Crystal  Space group  Case  Method  Remark  Result
MgO  -  missing O atom neighboring a Na dopant on a Mg site, charge 0, spin 1/2, about C4v symmetry, nucleus: Mg with 5 O at 2.02 to 2.10 Å, 3.13 Å from the atom with the most spin, mean of 4 alike  HSE06  the isotropic part lacks core polarization  magnesium-25 hyperfine interaction along the principal axis of weakest coupling -10.7 MHz; magnesium-25 hyperfine interaction along the principal axis of second-strongest coupling -10.7 MHz; largest-magnitude principal value of the ²⁵Mg hyperfine tensor -15.0 MHz
fluorinated monoclinic HfO2(-111), with 18.3 F per nm²  -  N atom (bonded to 2 C and Zr; one of 2 alike) of intact adsorbed Zr(NMe2)4, coverage 0.76 per nm²  PBEsol ΔSCF on r2SCAN+rVV10 geometries  not checked against measurements; the surface is metastable, as it has a lower form; a bond of the surface opens  N 1s XPS chemical shift referenced to nitrogen bonded to 2 C and Zr in gaseous tetrakis(dimethylamido)zirconium(IV) 1.50 eV
reaction 5 AlH3(N(CH3)3)(g) + ZrI4(g) → ZrAl3(s) + 2 AlHI2(g) + 5 N(CH3)3(g) + 13/2 H2(g)  -  -  RPBE//rev-vdW-DF2  this method missed its lab check, putting depositions too far uphill  reaction energy without zero-point or thermal corrections -0.77 eV; Gibbs free energy of reaction at 200 °C and 1 bar partial pressure of each gas -5.53 eV; Gibbs free energy of reaction at 300 °C and 1 bar partial pressure of each gas -6.44 eV; Gibbs free energy of reaction at 400 °C and 1 bar partial pressure of each gas -7.36 eV
gas-phase ion-pair formation e⁻ + CoCp(OH2) → CoCp⁻ + H2O⁺ + e⁻  -  -  CCSD(T)//ωB97X-D3(BJ)  not checked against measurements; some of this molecule's thresholds have a large triples correction; a structure keeps a stray imaginary mode  thermochemical threshold E_th(0 K) 12.66 eV
ScAl  Pm-3m  Ta migration by the vacancy mechanism, on Sc's site, paired with a vacancy of Sc  RPBE on r2SCAN geometries  the same calculation in r2SCAN missed its lab check  extrinsic diffusion activation energy (fixed vacancy concentration) 1.44 eV
gaseous Rh(CH3)(chd)  -  chd: 1,3-cyclohexadiene  ωB97X-D3(BJ)  -  permanent dipole moment 2.05 D
α-quartz GeO2  P3121  vacancy of Ge next to interstitial H, charge -1, C1 symmetry, local vibrational mode: the 2nd highest of 5, a bend or wag of H across its bond to O  RPBE at r2SCAN's lattice  -  harmonic frequency calculated in the 72-atom host supercell with one k-point 1229 cm-1
one Sn atom on substrate-free monolayer 1H-MoS2 with a Mo-centred vacancy including three of its first-shell S atoms (cut from the top face)  -  at its adsorption site for approach from above  r2SCAN+rVV10  -  minimum Sn–S distance 2.87 Å
indium gallium oxide (amorphous, 3 In per 1 Ga)  -  O atom (bonded to 4 In; 3.21 Å from the defect) at an O vacancy (charge 0; the missing O was bonded to 4 In; nearest metals In at 1.7 Å, In at 2.2 Å, In at 2.4 Å, In at 2.8 Å and In at 3.3 Å)  r2SCAN  not checked against measurements; a learned potential made the glass; it may ionize in a larger cell; with the core hole its sign may differ  O 1s BE shift (initial state only) vs. mean O BE of the defect-free film -0.09 eV; initial-state O 1s core-level binding energy shift relative to the same atom in the defect-free structure 0.10 eV
Cu  Fm-3m  cleavage fracture along a (111) sheet of H_i defects, H areal density 2.01 nm⁻², i.e. 1 per 9 in-plane primitive cells, uncharged cell, interlayer spacing 2.06 Å at the cut  r2SCAN  -  rigid separation energy in the large-separation limit 2.938 J/m^2
AlN  P6_3mc  periodically ordered alloy containing 1 Te_N per 8 N lattice sites, wurtzite phase, neutral Al8N7Te cell with P3m1 symmetry, under uniaxial tensile stress in the [0001] direction  r2SCAN  the structure may change to another form before the highest stress; on a k-mesh that may miss the band edges  calculated band gap at 9.4% tensile strain (highest occupied to lowest unoccupied level, zero if the solute adds carriers) 0.25 eV; calculated band gap at 10% tensile strain (highest occupied to lowest unoccupied level, zero if the solute adds carriers) 0.48 eV; calculated band gap at 12.5% tensile strain (highest occupied to lowest unoccupied level, zero if the solute adds carriers) 0.40 eV; calculated band gap at 15% tensile strain (highest occupied to lowest unoccupied level, zero if the solute adds carriers) 0.29 eV; calculated band gap at 17.5% tensile strain (highest occupied to lowest unoccupied level, zero if the solute adds carriers) 0.18 eV; calculated band gap at 19% tensile strain (highest occupied to lowest unoccupied level, zero if the solute adds carriers) 0.16 eV
aluminum vacancy (V_Al) in the vicinity of the Al2O3/Al0.25Ga0.75N(0001) interface  -  d = 0.8 Å from interface 1 into Al0.25Ga0.75N, (0001) Ga-face of Al0.25Ga0.75N abutting Al2O3, NN: 3 N + 1 O  HSE06  one site in one model; this method missed its lab check  A_iso(14N) of the atom with the highest spin population, q = +2 22.8 MHz